First-principles data

| compound | system | functional | remark | Bader charge on F [e] | partial atomic volume Ω_F (rough estimate) [Å³] | largest displacement magnitude among host atoms (on N) [Å] |
|---|---|---|---|---|---|---|
| added fluorine atom in amorphous Ti42C17N41 | in one cell, at the most stable site, with nearby atoms Ti 1.96, Ti 2.03, N 2.52 Å away | r²SCAN | a learned potential made the glass | -0.75 | 1.3 | 0.81 |